Calculations on a (110)-oriented surface of Mo-Cu compound MoCu [P4/mmm, no. 123] (9.0 Å film) with SCAN+rVV10 yield a density of states within about 0.2 eV of the Fermi level of 1.157 states/eV per atom. Calculations on the (100) surface of SrAuGa2Sn [Imm2] (4.4 Å film) with mBEEF (remark: doubtful) yield a density of states within about 0.2 eV of the Fermi level of 0.459 states/eV per atom. Calculations on a (10-10)-oriented surface of Mn-Al compound MnAl5 [P6_322, no. 182] (8.2 Å film) with DFT-PBEsol (remark: doubtful) yield a density of states within about 0.2 eV of the Fermi level of 0.623 states/eV per atom. Calculations on a (001)-oriented surface of Ca-Mg-Al compound Ca6Mg5Al [Immm, no. 71] (8.2 Å film) with DFT-PBEsol yield a density of states within about 0.2 eV of the Fermi level of 0.909 states/eV per atom.